Calculated properties

1. heavily doped β-Ga$_{2}$O$_{3}$ (C2/m) in which Ta occupies 1.67% of the Ga positions (N_Ta = 6.3×10²⁰ cm⁻³), periodic array of neutral dopants, site beside 6 O, at the undoped r2SCAN lattice, no spin-orbit coupling: LAK on r2SCAN geometries (remark: not checked against measurements) rigid-band Fermi level above the CBM of the pristine host at the same electron density 0.820 eV, Fermi-level density of states N(E$_{F}$) for the same number of electrons in rigid host bands 1.4e+21 per eV per cm³
2. InAs (F-43m) with Se on 3.7% of the As sites (6.6×10²⁰ cm⁻³), periodic array of neutral dopants, at the undoped r2SCAN+rVV10 lattice, no spin-orbit coupling: TASK on r2SCAN geometries (remark: not checked against measurements; the sampled k-points may miss some valleys) E$_{F}$ − E$_{C}$ (undoped host with the same number of electrons in jellium) 1.288 eV
3. InGaZnO$_{4}$ (R3m) containing 1.4×10²¹ cm⁻³ of Zr_Ga defects (11.1% of Ga sites), crystal with Ga and Zn in separate layers, periodic array of neutral dopants, at the undoped r2SCAN lattice, no spin-orbit coupling: DFT (r2SCAN) (remark: not checked against measurements) Fermi level position above the CBM 1.286 eV
4. β-phase Ga$_{2}$O$_{3}$ (C2/m) at a doping level of 1.6×10²¹ cm⁻³ (Nb substituting for 4.17% of the Ga atoms), periodic array of neutral dopants, site beside 6 O, at the undoped r2SCAN lattice, site symmetry m, no spin-orbit coupling: DFT (r2SCAN) (remark: not checked against measurements; dopant states pin the Fermi level, so the carrier count is an estimate) Fermi level position above the CBM 0.775 eV
5. GaN (P63mc) with Se on 1.39% of the N sites (6.1×10²⁰ cm⁻³), periodic array of neutral dopants, at the undoped r2SCAN lattice, no spin-orbit coupling: DFT (r2SCAN) (remark: not checked against measurements) rigid-band Fermi level above the CBM of the pristine host at the same electron density 0.968 eV, Fermi-level density of states N(E$_{F}$) for the same number of electrons in rigid host bands 1.3e+21 per eV per cm³
6. 4H-SiC (P63mc) doped with phosphorus to 1.0×10²¹ cm⁻³ (2.08% of the carbon sites), periodic array of neutral dopants, site beside 4 Si (hexagonal), at the undoped r2SCAN lattice, site symmetry 3m, no spin-orbit coupling: LAK on r2SCAN geometries (remark: not checked against measurements; another form is close in energy, and other methods may prefer it) rigid-band Fermi level above the CBM of the pristine host at the same electron density 0.324 eV, Fermi-level density of states N(E$_{F}$) for the same number of electrons in rigid host bands 6.7e+21 per eV per cm³
7. InAs (F-43m) with S on 3.7% of the As sites (6.6×10²⁰ cm⁻³), periodic array of neutral dopants, at the undoped r2SCAN+rVV10 lattice, no spin-orbit coupling: HSE06 on r2SCAN geometries (remark: not checked against measurements; the sampled k-points may miss some valleys) E$_{F}$ − E$_{C}$ (undoped host with the same number of electrons in jellium) 1.402 eV
8. Ta-doped SnO$_{2}$ (P42/mnm, 4.17% of Sn sites substituted, 1.1×10²¹ cm⁻³), periodic array of neutral dopants, at the undoped r2SCAN lattice, no spin-orbit coupling: HSE06 on r2SCAN geometries (remark: not checked against measurements) E$_{F}$ − E$_{C}$ (undoped host with the same number of electrons in jellium) 1.356 eV
9. SnO2 (P42/mnm) with Sb on 6.25% of the Sn sites (1.7×10²¹ cm⁻³), periodic array of neutral dopants, at the undoped r2SCAN lattice, no spin-orbit coupling: DFT (r2SCAN) (remark: not checked against measurements) E$_{F}$ − E$_{C}$ (undoped host with the same number of electrons in jellium) 1.587 eV
10. bulk Si (Fd-3m) containing Bi_Si defects at a site fraction of 0.463% (2.3×10²⁰ cm⁻³), periodic array of neutral dopants, at the undoped r2SCAN lattice, no spin-orbit coupling: TASK on r2SCAN geometries (remark: not checked against measurements) Fermi level position above the CBM 0.127 eV
11. SnO2 (P42/mnm) with As on 4.17% of the Sn sites (1.1×10²¹ cm⁻³), periodic array of neutral dopants, at the undoped r2SCAN lattice, no spin-orbit coupling: HSE06 on r2SCAN geometries (remark: not checked against measurements) E$_{F}$ − E$_{C}$ (undoped host with the same number of electrons in jellium) 1.356 eV
12. InAs (space group F-43m) doped with 5.6×10²⁰ cm⁻³ Se occupying 3.12% of the As sublattice, periodic array of neutral dopants, at the undoped r2SCAN+rVV10 lattice, no spin-orbit coupling: HSE06 on r2SCAN geometries (remark: not checked against measurements) rigid-band Fermi level above the CBM of the pristine host at the same electron density 1.359 eV, Fermi-level density of states N(E$_{F}$) for the same number of electrons in rigid host bands 3e+21 per eV per cm³